Calculated properties

Task: estimate the HSE06 at r²SCAN's lattice result for a N-on-P substitution complexed with an O-on-P substitution in ZB InP (charge +1, Cs symmetry, local vibrational mode: the highest of 6, mainly a stretch of In-N) (remark: the structure may be metastable in r2SCAN).
Answer: harmonic wavenumber (64-site cell, one k-point) 499 cm-1

Task: estimate the harmonic transition-state theory on optB88-vdW//rev-vdW-DF2 result for the cleavage of CH2N* into CH2* and N* on Al/Cu-terminated η2-CuAl(001) (setting with b shortest and a longest) (remark: the same calculation in rev-vdW-DF2 missed its lab check on barriers; a structure isn't fully relaxed; a lower minimum than the products' lies just after the saddle).
Answer: log10 of the backward rate constant in s⁻¹ (300 °C, per site at unit coverages) -2.7

Task: estimate the r²SCAN+rVV10 result for the band of the antisymmetric Si-O stretch of O bonded to two Si (one mode per cell) at the reacting site before the step O-SiMe3* + ZrCl4 → O-ZrCl3* + SiMe3Cl (earlier: SiMe3(NMe2) binds at O-H and loses NMe2 as HNMe2) on α-cristobalite SiO2(101) with a single-silanol density of 4.9 nm⁻² (supercell cross-section 1.6 nm²).
Answer: mean length of the stretching bonds 1.626 Å and Cartesian force constant between the bond's two atoms (along the bond) 25.6 eV/Å²

Q: What does DD-PBE0 on HSE06 geometries give for antisite Ga on the Zn sublattice complexed with a Li-on-Zn substitution in InGaZnO4 (space group P2/m) (Ga and Zn ordered in rows, charge +1, spin 1/2, about C1 symmetry, nucleus: Ga with 5 O at 1.87 to 2.15 Å, part of the defect, 4.14 Å from the atom with the most spin) (remark: the isotropic part lacks core polarization)?
A: The isotropic ⁶⁹Ga hyperfine coupling a is -2.58 MHz and the axial ⁶⁹Ga hyperfine coupling b (A∥ = a + 2b) is 0.23 MHz.

Task: estimate the harmonic transition-state theory on r²SCAN+rVV10//rev-vdW-DF2 result for CCO* dissociation to C2* + O* at the (100) surface of iridium (remark: the same calculation in rev-vdW-DF2 missed its lab check on barriers).
Answer: log10 of the forward rate constant in s⁻¹ (200 °C) -14.5, log10 of the forward rate constant in s⁻¹ (300 °C) -9.9, log10 of the forward rate constant in s⁻¹ (400 °C) -6.6 and log10 of the backward rate constant in s⁻¹ (300 °C, per site at unit coverages) -1.1

Q: What does r²SCAN+rVV10//rev-vdW-DF2 give for the reaction MoHCp(CO)3* → MoH(CO)3* + (Cp)* on Mo(110) precovered with 9.1 CO per nm² (cell cross-section 1.75 nm^2) (remark: the same calculation in rev-vdW-DF2 missed its lab check on clean surfaces' barriers; only an estimate, as no saddle converged)?
A: The activation barrier from the adsorbed reactant is 5.39 eV and the energy of the transition state relative to the gas-phase reactant is 0.80 eV.

Task: estimate the rev-vdW-DF2 result for C2H5 on Ru(0001) precovered with 1.3 ethylbenzene molecules per nm² (1.59 nm² cell, PhEt: ethylbenzene) (remark: this method missed its lab check on clean surfaces).
Answer: formation energy (against CH4(g) and H2(g)) 0.94 eV

Q: What does rev-vdW-DF2 give for the band of the antisymmetric C-H stretch of CH3 bonded to Si (4 modes per cell) at the reacting site before the step O-H* + O-SiMe2(NMe2)* → (O)2SiMe2* + HNMe2 (earlier: SiMe2(NMe2)2 binds at O-H and loses NMe2 as HNMe2) on hydroxylated α-Al2O3(0001) with a bridging OH density of 15.3 nm⁻² (supercell cross-section 1.4 nm²) (remark: not checked against measurements)?
A: The infrared intensity (per cell, field normal to the surface) is 5.2 km/mol.

Q: What does DD-r²SCAN give for a vacancy of As next to interstitial H in zinc-blende GaAs (space group F-43m) (net spin 1 μB at charge -1 and 0 μB at charge -2) (remark: one charge is never the lowest (negative U); the same atoms are lower as another defect; one vibration describes it poorly; from an extrapolated curve; such values missed their lab check)?
A: The Huang Rhys factor (charge -1, from the geometry of charge -2) is 46.

Task: estimate the PBEsol on rescaled r²SCAN geometries result for a suspended (010)-oriented film, 0.86 nm in thickness, of PdSi (space group Pnma) (5 atomic layers thick, [001] transport direction, T = 300 K) (remark: not checked against measurements).
Answer: ballistic conductance per width 4.10 G₀/nm, ballistic conductance per cross-sectional area 0.370 ×10¹⁵ S/m², ratio to the bulk's ballistic conductance per area 0.799 and ratio to the bulk's conductivity (at the same constant relaxation time) 0.429

Task: estimate the HSE06 on r²SCAN geometries result for Mg on Si's site at the Si core of the 30° Shockley partial in SiC (space group F-43m) (Burgers vector 1/6⟨112⟩, line along ⟨110⟩, glide plane (111), core structure: glide set, with its core atoms paired along the line, one defect per 12.3 Å of line) (remark: not checked against measurements).
Answer: most stable charge state (at the core, Fermi level at mid-gap) 0.00 e, most stable charge state (in the bulk, Fermi level at mid-gap) -1 e, transition level above the bulk valence band (0/-2, at the core) 2.04 eV, transition level above the bulk valence band (+1/0, in the bulk) 0.48 eV, transition level above the bulk valence band (0/-1, in the bulk) 0.80 eV and transition level above the bulk valence band (-1/-2, in the bulk) 1.29 eV

Q: What does r²SCAN+rVV10 give for the etch step *Ga + *SbH2 + HF(g) → *Ga-F + SbH3(g) (HF turning SbH2 into SbH3; once the site has reacted with 2 HF) on pristine GaSb(110) surface (1.58 nm^2 surface supercell) (remark: the reference surface relaxed to a lower form)?
A: The Ga-F distance at the transition state (a bond that the reaction forms) is 1.88 Å, the Sb-H distance at the transition state (a bond that the reaction forms) is 1.84 Å, the F-H distance at the transition state (a bond that the reaction breaks) is 1.37 Å, the Sb-Ga distance at the transition state (a bond that the reaction breaks) is 2.73 Å and the lower bound on the transition state's imaginary frequency is 430 cm-1.

Task: estimate the r2SCAN result for a suspended (010)-oriented film, 4.96 nm in thickness, of TiSi2 (space group Cmcm) (36 atomic planes, both surfaces ending in Si 1.99 Å above the adjacent Ti plane as cut, current in the [100] direction at 300 K, from atomic-sphere projections).
Answer: share of the ballistic conductance (layer 1 from the top, Si) 5.3 %, share of the ballistic conductance (layer 2 from the top, Ti) 7.4 %, share of the ballistic conductance (layer 3 from the top, Si) 0.7 %, share of the ballistic conductance (layer 4 from the top, Si) 0.5 %, share of the ballistic conductance (layer 5 from the top, Ti) 5.6 % and share of the ballistic conductance (layer 6 from the top, Si) 1.1 %

Task: estimate the PBE0-D3(BJ)/SMD//B3LYP-D4 result for the silicon nitride wet-etch step in which water, aided by H3PO4, cleaves the Si-N bond of the model cluster Si(NH2)(OH)2-NH2 in aqueous solution (extra explicit waters: 3, etchant: 1 M, mechanism: associative) (remark: this method missed its lab check).
Answer: Gibbs energy of the third transition state relative to the separated reactants (Si-N breaks, 25 °C) -36.4 kJ/mol

Task: estimate the binary-encounter-Bethe (BEB) theory on Hartree-Fock orbitals with an ωB97M-V threshold result for gaseous Y(allyl)3 (name: tris(allyl)yttrium) (remark: not checked against measurements).
Answer: total electron-impact ionization cross section at 50 eV 25.7 Å², total electron-impact ionization cross section at 70 eV 26.9 Å², total electron-impact ionization cross section at 100 eV 25.9 Å², total electron-impact ionization cross section at 200 eV 20.3 Å², total electron-impact ionization cross section at 500 eV 11.8 Å² and total electron-impact ionization cross section at 1000 eV 7.11 Å²

Q: What does a mean-field microkinetic model on optB88-vdW//rev-vdW-DF2 (worse than guessing on published processes) give for thermal ALD of NiAl on Al-terminated NiAl(100) from Ni(iPr-amd)2, then AlH3(N(CH3)3) (doses: 10 Pa for 2 s then 100 Pa for 10 s, with 5 s purges, iPr-amd: N,N'-diisopropylacetamidinate) (remark: this model missed its lab check; the model has no sink for the precursor's carbon, so any that stays limits growth; the cycles deposit an excess of the co-reactant's metal, with solid AlN favoured; the co-reactant alone keeps depositing its own metal)?
A: The net Al growth per cycle (400 °C) is 1.1e+07 atoms/nm² and the net Ni growth per cycle (400 °C) is 0.042 atoms/nm².

Q: What does HSE06 on r²SCAN+rVV10 geometries give for an isolated slab with 2 metal-atom layers built from bulk ferroelectric Pca21 ZrO2 in the (010) orientation (c as the polar axis, 2 O removed from each side per 27 Å² cell, 2 F added for every O removed) (remark: not checked against measurements; it may have no barrier to the lower form; only metastable; the k-mesh can miss a band edge)?
A: The ionisation energy (mean of both faces) is 11.27 eV, the electron affinity (mean of both faces) is 4.54 eV and the calculated band gap (counting any surface states) is 6.75 eV.

Q: What does HSE06 on r²SCAN geometries give for an O atom (bonded to 3 In; 2.95 Å from the defect) at an O vacancy (charge +2; the missing O was bonded to 2 In and 1 Ga; nearest metals Ga at 2.1 Å, In at 2.3 Å, In at 2.4 Å, In at 3.4 Å and In at 3.6 Å) in amorphous In-Ga oxide (In:Ga = 2:1) (remark: such values missed their lab check; a learned potential made the glass)?
A: The quadrupole coupling C_Q of ¹⁷O is 6.27 MHz.

Task: estimate the RPBE on r²SCAN geometries result for a substitutional Au dopant in Os (space group P6_3/mmc) (remark: not checked against measurements).
Answer: solution energy (against bulk Au) 2.14 eV

Q: What does B3LYP-D4/C-PCM give for the second transition state in the aqueous cleavage of the Si-O bond of Si(OH)3-OGe(OH)3 (a cluster model of SiGe's oxide) by OH⁻ with N(CH3)4⁺ (3 further explicit waters, etchant at 1 mol/L, its parts already together, associative path; at this point: Si-O breaks)?
A: The Si-O distance (bond to the leaving group) is 2.243 Å and the magnitude of the imaginary frequency is 157 cm-1.

Task: estimate the rev-vdW-DF2 result for the SiH3CH3* → SiH2CH3* + H* step on Ni-terminated δ-Ni2Si(100), indexed with b < a < c, at an Si precoverage of 13.4 nm⁻² (cell cross-section 1.05 nm^2) (remark: this method missed its lab check on clean surfaces' barriers; the surface itself rearranges).
Answer: activation barrier from the adsorbed reactant 0.59 eV, reverse activation barrier from the separately adsorbed products 1.87 eV and energy of the transition state relative to the gas-phase reactant 0.20 eV

Q: What does G0W0@ωB97X-D3(BJ)//ωB97X-D3(BJ) give for gaseous SnMe2Cl2 (name: dichlorodimethyltin) (remark: not checked against measurements)?
A: The binding energy of occupied level 8 (counted from the highest, with levels of like energy grouped) is 23.0 eV, the binding energy of occupied level 9 (counted from the highest, with levels of like energy grouped) is 24.2 eV and the binding energy of occupied level 10 (counted from the highest, with levels of like energy grouped) is 24.7 eV.

Q: What does HSE06 give for interstitial hydrogen near the interface between SiO2 and Ge(001) (4.2 Å into the Ge from interface 2, bonded to 2 Ge at charge +1, bonded to 1 Ge at charge -1) (remark: one site in one model; its depth differs with its charge)?
A: The net spin moment (charge state -1) is 0.00 μB, the length of the H atom's shortest bond, to Ge (charge state -1) is 1.547 Å and the intrinsic atomic orbital (IAO) charge of the H atom (charge state -1) is -0.05 e.

Task: estimate the rev-vdW-DF2 result for Ni_W–V_S complex in free-standing monolayer 2H-WS2 (remark: not checked against measurements).
Answer: binding energy (positive if they attract) (between neutral defects) 1.66 eV

Task: estimate the r²SCAN+rVV10 + transition-state theory with a kT/h prefactor result for oxygen vacancy near the a-Al2O3/a-SiO2 interface (0.5 Å into the amorphous SiO2 from interface 1, total charge 0, reaction: the O vacancy + H2 → 2 H on its cations) (remark: one path at one site in one model; not checked against measurements).
Answer: log10 of the zero-point-corrected forward rate per second (at 125 °C) -18.0, log10 of the zero-point-corrected forward rate per second (at 400 °C) -5.2, log10 of the zero-point-corrected reverse rate per second (at 125 °C) -20.4 and log10 of the zero-point-corrected reverse rate per second (at 400 °C) -6.6

Q: What does DD-RSH-CAM give for a P-on-As substitution in Al8SbAs7 (space group F-43m) (ordered alloy, 24g site, 4 Al neighbours at a mean 2.47 Å)?
A: The distance from the P atom to its nearest neighbour, Al (charge 0) is 2.39 Å and the displacement of the P atom from the lattice site (charge 0) is 0.00 Å.

Q: What does HISS give for P on Si's site with added H near the interface of HfO2/SiO2 on Si(001) (at a depth of 3.1 Å in Si, measured from interface 1 between its upper (001) face and SiO2) (remark: one site in one model; a metastable level in HSE06; the passivant doesn't stay bonded at the defect; the same calculation in HSE06 missed its lab check)?
A: The transition level above valence band of Si (+2/+1) is 0.38 eV and the transition level above valence band of Si (+1/0) is 0.22 eV.

Task: estimate the harmonic transition-state theory on r²SCAN+rVV10//rev-vdW-DF2 result for the reaction SiH3CH3* → CH3* + SiH3* on Si-terminated PtSi(011) (axes b < a < c) precovered with 4.4 PF3 per nm² (cell cross-section 1.58 nm^2) (remark: the same calculation in rev-vdW-DF2 missed its lab check on clean surfaces' barriers; counts from the reactant's rearranged layer; the search may have missed a lower arrangement of the layer).
Answer: log10 of the reaction probability per collision from the gas (300 °C, if the layer doesn't block it) -11.2

Task: estimate the ωB97M-V/C-PCM//B3LYP-D4 result for the aqueous cleavage of the Si-Si bond of SiHF2-SiH3 (a cluster model of silicon) by water (helped by NH3) (3 further explicit waters, etchant at 1 mol/L, associative path) (remark: this method missed its lab check).
Answer: Gibbs energy barrier at 25 °C (largest rise from the reactants or any minimum reached first) 51.3 kJ/mol and log10 of the Eyring rate per bond in s⁻¹ (25 °C, 1 mol/L of etchant) 3.8

Task: estimate the HISS result for an O interstitial near where SiO2 meets the (1-100) face of GaN (0.5 Å deep in the amorphous SiO2 measured from interface #1, number of Si bonds 2 for charge 0 e and 2 for charge -2 e) (remark: one site in one model; a metastable level in HSE06; the defect moves or rebonds away from this site; the same calculation in HSE06 missed its lab check).
Answer: transition level above valence band of GaN (0/-1) 3.81 eV

Q: What does r²SCAN on r²SCAN+rVV10 geometries give for an isolated slab with 2 metal-atom layers built from bulk ferroelectric Pca21 HfO2 in the (001) orientation (c-axis polarization, 2 H2O added to each side of the slab, in-plane cell area 26 Å²) (remark: not checked against measurements; includes the effect of the field from its faces' net charge; it may have no barrier to the lower form; only metastable)?
A: The excess energy per surface area (mean of both faces, relative to the crystal and free H2O at 0 K) is -0.083 J/m² and the energy relative to the bulk monoclinic (P21/c) phase and free H2O at 0 K is -6.4 meV per cation.

Task: estimate the PBE0-D3(BJ)//ωB97X-D3(BJ) result for the gas-phase oxidative addition Rh(acac) + SiHCl3 → RhH(SiCl3)(acac) (acac: acetylacetonate) (remark: the same calculation in ωB97M-V missed its lab check on transition metals' reaction enthalpies; a ground state's spin is unsure; the bond is only partly broken in the product).
Answer: reaction enthalpy at 298 K -212.6 kJ/mol